Q: What does DFT (r2SCAN) give for UAuSn (P63/mmc)?
A: The states at the Fermi level is 0.34 per eV per atom.

Task: estimate the DFT (r2SCAN) result for NbBe12 (#139).
Answer: states at the Fermi level 0.19 per eV per atom

Task: estimate the DFT (r2SCAN) result for Ti5ZnSb3 (#193).
Answer: states at the Fermi level 0.46 per eV per atom

Q: What does DFT (r2SCAN) give for La6Co3Te (#11)?
A: The states at the Fermi level is 0.68 per eV per atom.

Task: estimate the DFT (r2SCAN) result for YRu2Ga3 (#63).
Answer: states at the Fermi level 0.53 per eV per atom

Q: What does DFT (r2SCAN) give for La4AuGaO (#63)?
A: The states at the Fermi level is 0.26 per eV per atom.

Task: estimate the r²SCAN+rVV10 result for ZnSiP (#8).
Answer: states at the Fermi level 0.030 per eV per atom

Q: What does DFT (r2SCAN) give for Mg5Ag4Zn2 (#2)?
A: The states at the Fermi level is 0.26 per eV per atom.

Task: estimate the r²SCAN+rVV10 result for Ba2RhCu (#160).
Answer: states at the Fermi level 0.33 per eV per atom

Q: What does DFT (r2SCAN) give for SrLa3Al8 (#156)?
A: The states at the Fermi level is 0.57 per eV per atom.

Task: estimate the DFT (r2SCAN) result for Ir5Ga4Al (#123).
Answer: states at the Fermi level 0.36 per eV per atom

Task: estimate the DFT (r2SCAN) result for YCoGa2 (Pnma).
Answer: states at the Fermi level 0.52 per eV per atom

Q: What does DFT (r2SCAN) give for LaFeC2 (#76)?
A: The states at the Fermi level is 0.042 per eV per atom.

Task: estimate the r²SCAN+rVV10 result for AgCoTe4 (#12).
Answer: states at the Fermi level 0.31 per eV per atom

Q: What does DFT (r2SCAN) give for Sc3PtIn3Sn2 (#189)?
A: The states at the Fermi level is 0.69 per eV per atom.

Task: estimate the DFT (r2SCAN) result for SrRh(BO3)2 (R-3).
Answer: states at the Fermi level 0.33 per eV per atom

Task: estimate the DFT (r2SCAN) result for ScPtSn (#189).
Answer: states at the Fermi level 0.32 per eV per atom

Q: What does DFT (r2SCAN) give for Ca2IrO4 (P-62m)?
A: The states at the Fermi level is 0.18 per eV per atom.

Q: What does DFT (r2SCAN) give for Mn3Sn (#59)?
A: The states at the Fermi level is 0.70 per eV per atom.

Q: What does DFT (r2SCAN) give for Nb3Ir2Pt (#123)?
A: The states at the Fermi level is 0.79 per eV per atom.

Q: What does DFT (r2SCAN) give for Nb2V3Ge (#194)?
A: The states at the Fermi level is 0.95 per eV per atom.

Task: estimate the DFT (r2SCAN) result for ScHfN2 (#166).
Answer: states at the Fermi level 0.22 per eV per atom

Task: estimate the DFT (r2SCAN) result for Zr6NbIr5 (Cmmm).
Answer: states at the Fermi level 0.50 per eV per atom

Q: What does DFT (r2SCAN) give for LaPdPt4 (#187)?
A: The states at the Fermi level is 0.62 per eV per atom.